Formula; Space group; System; Method; Remark; Formation enthalpy [eV]
Cd8SSe7; P3m1; neutral Cd vacancy (site 6 of 8), 48-atom cell, from the pure elements; SevenNet-0 (machine-learned potential); -; 2.63
tetragonal ordered SrPd2Ge1.5Si0.5; P-4m2; neutral germanium-site vacancy (V_Ge) (5-fold site), relative to the pure elements, supercell of 30 atoms; r²SCAN; -; 1.59
Sr2LaSbO6; P21/c; neutral Sr vacancy, 40-atom cell, from the pure elements; GGA-PBEsol; -; 8.48
orthorhombic Al6As5Sb; Pmm2; neutral arsenic-on-antimony antisite (As_Sb), relative to the pure elements, supercell of 48 atoms; r²SCAN; -; -0.87
monoclinic In6Ga; C2/m; neutral hydrogen interstitial (H_i), 28-atom supercell, In-rich conditions; HSE; doubtful: it includes the strain energy of another functional's geometry; 0.83
trigonal ZrMoS2Te2; P3m1; neutral sulfur-site vacancy (V_S) (next to 3 Mo), relative to the pure elements, supercell of 24 atoms; rVV10; -; 3.35
tetragonal ZrRh2Cu; P4/mmm; neutral zirconium-site vacancy (V_Zr), relative to the pure elements, supercell of 32 atoms; r2SCAN+SOC; doubtful: it includes the strain energy of another functional's geometry; 5.26
tetragonal Ti2FeIr2CuAl2; P-4m2; neutral titanium-site vacancy (V_Ti), relative to the pure elements, supercell of 32 atoms; LDA; doubtful: it includes the strain energy of another functional's geometry; 3.56
monoclinic NiGeP3; Cc; neutral nickel-site vacancy (V_Ni), relative to the pure elements, supercell of 30 atoms; LDA; doubtful: it includes the strain energy of another functional's geometry; 2.22
monoclinic Ti5Se8; C2/m; neutral selenium-site vacancy (V_Se) (site 1 of 3), 26-atom supercell, Se-rich conditions; MACE-MPA-0 (machine-learned potential); -; 2.84
rhombohedral Ti2FeCoSb2; R3m; neutral antimony-site vacancy (V_Sb) (next to 1 Co and 3 Fe), relative to the pure elements, supercell of 24 atoms; GAM; doubtful: it includes the strain energy of another functional's geometry; 3.89
trigonal V2SnO6; P-31m; neutral lithium interstitial (Li_i), relative to the pure elements, supercell of 27 atoms; vdW-DF2; -; -1.52
hexagonal Ta6Ga5; P6_3/mmc; neutral gallium self-interstitial (Ga_i), 44-atom supercell, Ta-rich conditions; r2SCAN+D3(BJ); -; 0.30
CdHg2STe2; C2; neutral Cd vacancy, 24-atom cell, from the pure elements; r²SCAN; -; 2.61
tetragonal Ca2ScPd3As4; P-4m2; neutral palladium-site vacancy (V_Pd) (8-fold site), relative to the pure elements, supercell of 40 atoms; r²SCAN; -; 1.38
NiAuTe4; P2/m; neutral H interstitial, 24-atom cell, from the pure elements; GGA-PBEsol; -; 0.59
Ti4AuAg; P4/mmm; neutral Au-on-Ti antisite (next to 4 Au and 8 Ti), 24-atom cell, from the pure elements; r²SCAN; -; 0.45
monoclinic Sn3Ge7Si2; C2; neutral germanium-site vacancy (V_Ge) (site 6 of 6), relative to the pure elements, supercell of 36 atoms; TM; doubtful: it includes the strain energy of another functional's geometry; 2.49
trigonal Y3IrAl3SnGe; P3; neutral carbon interstitial (C_i), relative to the pure elements, supercell of 27 atoms; rev-vdW-DF2; doubtful: it includes the strain energy of another functional's geometry; 1.39
Mg12AuIn3; P4/mmm; neutral Au-on-Mg antisite (site 2 of 5), 32-atom cell, from the pure elements; OFR2; doubtful: it includes the strain energy of another functional's geometry; -0.61
orthorhombic TiCoAl4; Amm2; neutral aluminum-site vacancy (V_Al) (site 2 of 4), relative to the pure elements, supercell of 36 atoms; r2SCAN+rVV10; -; 1.82
MgRhSi2; Cmcm; neutral Rh-on-Si antisite, 32-atom cell, from the pure elements; r²SCAN; -; 0.05
monoclinic Mg2ZnN2; C2/m; neutral magnesium-on-zinc antisite (Mg_Zn), relative to the pure elements, supercell of 40 atoms; r²SCAN; -; -0.92
monoclinic ordered In0.875Ga0.125As0.625Sb0.375; Pm; neutral arsenic-site vacancy (V_As) (site 5 of 5), relative to the pure elements, supercell of 32 atoms; SOGGA; doubtful: it includes the strain energy of another functional's geometry; 2.25